First-principles data

Rb4Cr5O12 (P1) was studied in PBE+U, where its E<sub>form</sub> equals -1.99 eV atom⁻¹.
ScZn<sub>2</sub> (I4/mmm) was studied in DFT-PBEsol, where its elastic Debye temperature θ<sub>D</sub> equals 366.5 K.